DFT results

3R beta-CCuNS by r2SCAN -> shear modulus 16.4 GPa, Young's modulus 44.6 GPa, Poisson ratio 0.36, density 2.98 g/cm³, hydrostatic bulk modulus 44.9 GPa, universal anisotropy index 4.8; vs measured: CCuNS (phase not stated): density = 2.85 g/cm³ (288 to 298 K)
AsP$_{5}$Sc$_{6}$ (No. 12) by r2SCAN -> shear modulus 68.0 GPa, Young's modulus 166 GPa, Poisson ratio 0.22, density 3.62 g/cm³, hydrostatic bulk modulus 101 GPa, universal anisotropy index 0.32
As$_{2}$OSr$_{4}$ (No. 139) by r2SCAN+rVV10 -> shear modulus 36.7 GPa, Young's modulus 89.5 GPa, Poisson ratio 0.22, density 4.52 g/cm³, hydrostatic bulk modulus 52.9 GPa, universal anisotropy index 0.14
tetragonal B4Ir4Pr (#86) by r2SCAN -> shear modulus 89.3 GPa, Young's modulus 239 GPa, Poisson ratio 0.34, density 13.5 g/cm³, hydrostatic bulk modulus 244 GPa, universal anisotropy index 0.23